First-principles data

Task: estimate the DFT-r2SCAN result for Cu on La's site in hexagonal La2O3 (space group P-3m1) (in its lowest form at each charge) (remark: not checked against measurements).
Answer: ΔV_rel (q = -2, EF = EV) 5.2 Å³, relaxation volume in charge state -2 with the Fermi level at the conduction band minimum 4.6 Å³, ∂E^f/∂ε_biax, (001) plane, tensile ε > 0, q = -2, EF = VBM -98 meV/%, strain sensitivity of the defect formation energy under [100] uniaxial tensile stress, signed minimum over orientations (q = -2, Fermi level at VBM) -21 meV/% and max. dE_f/dε over orientations (uniaxial stress ∥ [100], tensile ε > 0, q = -2, EF = E_VBM) -14 meV/%

Q: What does DD-r2SCAN give for S on O's site in MgO (space group Fm-3m) (in its lowest form at each charge) (remark: not checked against measurements)?
A: The defect relaxation volume for q = 0 is 16.8 Å³, the slope of the defect formation energy versus biaxial strain in the (001) plane (tensile positive) for charge state 0 is -264 meV/% and the slope of defect formation energy vs. axial tensile strain, uniaxial stress in the [110] direction, q = 0 is -124 meV/%.

Q: What does HSEsol give for a W–vacancy defect pair (W(In)–V(Zn)) in InGaZnO₄ (space group P2/m) (cation-ordered structure, lowest-energy configuration for each charge state) (remark: not checked against measurements)?
A: The ΔV_rel (q = +1, EF = EV) is -3.4 Å³, the relaxation volume in charge state +1 with the Fermi level at the conduction band minimum is 0.3 Å³, the ∂E^f/∂ε_biax, (001) plane, tensile ε > 0, q = +1, EF = VBM is 95 meV/% and the dE^f/dε under [100] uniaxial tension, charge state +1, EF = EV is -13 meV/%.

Q: What does DFT-r2SCAN give for As on Si's site in alpha-quartz SiO2 (space group P3221) (in its lowest form at each charge) (remark: not checked against measurements)?
A: The ΔV_rel (q = +1, EF = EV) is -6.5 Å³, the relaxation volume in charge state +1 with the Fermi level at the conduction band minimum is 8.4 Å³, the ∂E^f/∂ε_biax, (001) plane, tensile ε > 0, q = +1, EF = VBM is 38 meV/%, the strain sensitivity of the defect formation energy under [100] uniaxial tensile stress, signed minimum over orientations (q = +1, Fermi level at VBM) is 10 meV/% and the max. dE_f/dε over orientations (uniaxial stress ∥ [100], tensile ε > 0, q = +1, EF = E_VBM) is 19 meV/%.

Task: estimate the DFT-HSE06 result for a vacancy–H defect pair (V(O)–Hᵢ) in zircon (ZrSiO₄) (lowest-energy structure taken separately for each charge) (remark: not checked against measurements).
Answer: ΔV_rel (q = -1, EF = EV) -1.0 Å³, relaxation volume in charge state -1 with the Fermi level at the conduction band minimum -5.4 Å³, ∂E^f/∂ε_biax, (001) plane, tensile ε > 0, q = -1, EF = VBM 66 meV/%, strain sensitivity of the defect formation energy under [100] uniaxial tensile stress, signed minimum over orientations (q = -1, Fermi level at VBM) -22 meV/% and max. dE_f/dε over orientations (uniaxial stress ∥ [100], tensile ε > 0, q = -1, EF = E_VBM) 84 meV/%

Task: estimate the DD-r2SCAN result for a B–N defect pair (B(C)–N(C)) in 4H-SiC (lowest-energy structure taken separately for each charge) (remark: not checked against measurements).
Answer: defect relaxation volume for q = 0 2.2 Å³, slope of the defect formation energy versus biaxial strain in the (001) plane (tensile positive) for charge state 0 -64 meV/%, rate of change of the formation energy with uniaxial-stress tensile strain along [100], q = 0, lowest value over orientations -27 meV/% and dE_f/dε for uniaxial stress ∥ [100] (ε > 0 in tension, q = 0, max. over orientations) -22 meV/%

Task: estimate the DFT-HSE06 result for an interstitial Rh atom (Rhᵢ) in wurtzite GaN (space group P6₃mc) (lowest-energy structure taken separately for each charge) (remark: not checked against measurements).
Answer: ΔV_rel (q = -1, EF = EV) 21.6 Å³, relaxation volume in charge state -1 with the Fermi level at the conduction band minimum 15.5 Å³, ∂E^f/∂ε_biax, (001) plane, tensile ε > 0, q = -1, EF = VBM -429 meV/%, strain sensitivity of the defect formation energy under [100] uniaxial tensile stress, signed minimum over orientations (q = -1, Fermi level at VBM) -179 meV/% and max. dE_f/dε over orientations (uniaxial stress ∥ [100], tensile ε > 0, q = -1, EF = E_VBM) -80 meV/%

Q: What does DD-r2SCAN give for Re on the Si site (Re(Si)) in β-Si₃N₄ (lowest-energy structure taken separately for each charge) (remark: not checked against measurements)?
A: The ΔV_rel (q = -1, EF = EV) is 8.6 Å³, the relaxation volume in charge state -1 with the Fermi level at the conduction band minimum is 6.4 Å³, the ∂E^f/∂ε_biax, (001) plane, tensile ε > 0, q = -1, EF = VBM is -163 meV/%, the strain sensitivity of the defect formation energy under [100] uniaxial tensile stress, signed minimum over orientations (q = -1, Fermi level at VBM) is -135 meV/% and the max. dE_f/dε over orientations (uniaxial stress ∥ [100], tensile ε > 0, q = -1, EF = E_VBM) is -1 meV/%.

Q: What does RPBE give for substitutional In (In(Au)) in face-centered cubic Au (remark: the same calculation in PBEsol missed its lab check)?
A: The Ω_rel is 3.7 Å³, the biaxial strain coefficient of the formation energy, (111) plane, tensile strain positive is -16 meV/% and the dE_f/dε (uniaxial stress ∥ [100], tensile ε > 0) is -2 meV/%.

Q: What does DD-r2SCAN give for a vacancy–H defect pair (V(N)–Hᵢ) in wurtzite AlN (lowest-energy structure taken separately for each charge) (remark: not checked against measurements)?
A: The defect relaxation volume for q = 0 is 1.7 Å³, the slope of the defect formation energy versus biaxial strain in the (001) plane (tensile positive) for charge state 0 is -21 meV/%, the rate of change of the formation energy with uniaxial-stress tensile strain along [100], q = 0, lowest value over orientations is -15 meV/% and the dE_f/dε for uniaxial stress ∥ [100] (ε > 0 in tension, q = 0, max. over orientations) is -4 meV/%.

Task: estimate the DFT-r2SCAN result for a F–N defect pair (F(O)–N(O)) in HfZrO₄ (space group Pc) (ordered alloy, ground-state structure in each charge state) (remark: not checked against measurements).
Answer: defect relaxation volume for q = 0 2.2 Å³, slope of the defect formation energy versus biaxial strain in the (001) plane (tensile positive) for charge state 0 -24 meV/% and slope of defect formation energy vs. axial tensile strain, uniaxial stress in the [100] direction, q = 0 2 meV/%

Q: What does DD-r2SCAN give for P on Zn's site in wurtzite ZnO (space group P63mc) (in its lowest form at each charge) (remark: not checked against measurements)?
A: The ΔV_rel (q = +3, EF = EV) is 10.2 Å³, the relaxation volume in charge state +3 with the Fermi level at the conduction band minimum is 17.6 Å³, the ∂E^f/∂ε_biax, (001) plane, tensile ε > 0, q = +3, EF = VBM is -143 meV/% and the dE^f/dε under [100] uniaxial tension, charge state +3, EF = EV is -39 meV/%.